First-principles data

HfSiO4 (space group I41/amd), Ni on Hf's site, charge 0, spin 1, about C1 symmetry, nucleus: Ni with 6 O at 2.02 to 2.21 Å, part of the defect and with the most spin by HSE06 (remark: not checked against measurements) => ⁶¹Ni quadrupole coupling constant 8.66 MHz, EFG asymmetry parameter η 0.85